Calculated properties

According to GGA-PBEsol, TaMoRh2 (space group P4/mmm) has a theoretical electronic band gap of 0.00 eV.
According to GGA-PBEsol, YUO4 (space group P4/mmm) (+1.6% biaxial strain parallel to (001)) has a volume of 12.6 Å3/atom.
According to LDA, LaHAt2 (space group R3m) (fixed LaFAt2 cell) has a theoretical electronic band gap of 2.51 eV.
At the HSE level, FrRb2VTe4 (space group I-42m) (fixed FrRb2TaTe4 cell) shows an electron effective mass m* of 1.05 m_0.
According to r²SCAN, Tl3NbO4 (space group I-42m) has a volume of 22.6 Å3/atom.
At the MN12-L level, iridium diselenide (space group R-3m) shows an average electron speed at the Fermi level of 2.982 10⁵ m/s.
At the HSE level, InTaP2O8 (space group C2/m) shows a theoretical Eg (direct) of 3.933 eV and a median energy of optical excitations of 9.067 eV.
At the r2SCAN-L level, Hf2NbB6 (space group P6/mmm) shows a D(E) averaged from about 0.2 eV below to about 0.2 eV above EF of 0.215 states/eV per atom.